RbNbCl$_{6}$ (R$\bar{3}$m), (11$\bar{2}$0) surface plane, thickness t = 4.8 Å by r2SCAN → CBM depth below vacuum 5.11 eV
SrPb$_{2}$O$_{2}$Cl$_{2}$ (C2/m), 2D sheet, 2L by LDA → CBM depth below vacuum 3.71 eV
ReTe2, neutral Te vacancy (site 3 of 4) in a sheet, 36-atom cell by TASK → CBM depth below vacuum 3.46 eV
Cd2ZnSSe2 (Cmc21), (110) surface, 18.6 Å film by HSE06 → CBM depth below vacuum 4.40 eV
CsZnInP$_{2}$ (C2/m), (100) surface plane, thickness t = 13.3 Å by r2SCAN+D3(BJ)-ATM → CBM depth below vacuum 2.75 eV
RhPoBr (C2/m), 2D sheet, thickness 1 layer by r2SCAN+D3(BJ) → CBM depth below vacuum 3.97 eV
AgHg$_{2}$BSe$_{4}$ (I$\bar{4}$), (100) surface plane, thickness t = 14.4 Å by PBEsol → CBM depth below vacuum 5.17 eV
ordered Hg$_{0.2}$Zn$_{0.8}$S$_{0.4}$Te$_{0.6}$ (R3m), (11$\bar{2}$0) surface plane, thickness t = 6.2 Å by PBEsol → CBM depth below vacuum 3.83 eV
YSiTe3 (P-31m), sheet, 1 layer by v2-sregTM → CBM depth below vacuum 4.71 eV
HfZrTiS6, sheet by LDA → CBM depth below vacuum 5.81 eV
Bi$_{3}$InSb$_{2}$Te$_{9}$ (Cm), 2D sheet, thickness 1 layer by r2SCAN+D3(BJ) (remark: doubtful) → CBM depth below vacuum 4.53 eV
ScBi$_{2}$SbSe$_{6}$, 2D sheet by HISS (remark: doubtful) → CBM depth below vacuum 4.79 eV
NaIn$_{2}$I$_{3}$ (Immm), (001) surface plane, thickness t = 21.5 Å by PBEsol → CBM depth below vacuum 3.42 eV
ScInSe$_{2}$ (R$\bar{3}$m), (11$\bar{2}$0) surface plane, thickness t = 7.7 Å by LDA → CBM depth below vacuum 3.91 eV
Cs$_{2}$TlSb (P2$_{1}$/m), (010) surface plane, thickness t = 7.1 Å by r2SCAN → CBM depth below vacuum 1.71 eV
CaPtH4 (Immm, No. 71), (110) face, 12.0-Å-thick slab by HISS → CBM depth below vacuum 3.52 eV
CaAl$_{2}$Te$_{4}$ (I422), (100) surface plane, thickness t = 12.0 Å by PBEsol → CBM depth below vacuum 3.90 eV
RaO (radium oxide), thin (11$\bar{2}$0)-oriented layer, ca. 12 Å thick by PBEsol → CBM depth below vacuum 0.98 eV
Fr$_{4}$OCl$_{2}$ (I4/mmm), (100) surface plane, thickness t = 11.6 Å by r2SCAN → CBM depth below vacuum 1.10 eV
NiTaO$_{4}$ (I4$_{1}$md), (110) surface plane, thickness t = 11.6 Å by PBEsol → CBM depth below vacuum 6.85 eV
TlCdSbCl$_{6}$ (P312), (11$\bar{2}$0) surface plane, thickness t = 3.4 Å by SCAN → CBM depth below vacuum 4.36 eV
Na2ZrSe3 (C2/m), (010) surface, 6.0 Å film by mBEEF → CBM depth below vacuum 4.73 eV
Hg2Zn3Se4Te (Imm2), (010) surface, 8.4 Å film by PBEsol → CBM depth below vacuum 4.32 eV
MgCdS2, (010) film, about 13 Å thick, with Sn for the outermost Mg by HSE06 → CBM depth below vacuum 2.94 eV
K2VBr6 (C2/m), (110) surface, 11.7 Å film by r2SCAN+D3(BJ)-ATM → CBM depth below vacuum 5.69 eV
Cs$_{2}$AuCuSe$_{2}$ (C2/m), (010) surface plane, thickness t = 5.4 Å by PBEsol → CBM depth below vacuum 0.87 eV
HgPF$_{6}$Br, 2D sheet by LDA (remark: doubtful) → CBM depth below vacuum 7.52 eV
Ca$_{2}$In$_{2}$S$_{5}$ (P$\bar{3}$m1), 2D sheet, thickness 1 layer by mTASK → CBM depth below vacuum 3.55 eV
ordered In$_{0.2}$Ga$_{0.8}$Sb (Imm2), (010) surface plane, thickness t = 10.9 Å by r2SCAN → CBM depth below vacuum 3.98 eV
Al5P4As (Cm), (010) surface, 5.8 Å film by PBEsol → CBM depth below vacuum 5.24 eV
ordered In$_{0.2}$Al$_{0.8}$As$_{0.6}$Sb$_{0.4}$ (C2), (100) surface plane, thickness t = 9.4 Å by r2SCAN (remark: doubtful: this method may have relaxed the cell to another structure than the given one) → CBM depth below vacuum 4.49 eV
ordered SnS$_{1.5}$Te$_{0.5}$ (Pmc2$_{1}$), 2D sheet, thickness 1 layer by r2SCAN (remark: doubtful) → CBM depth below vacuum 5.62 eV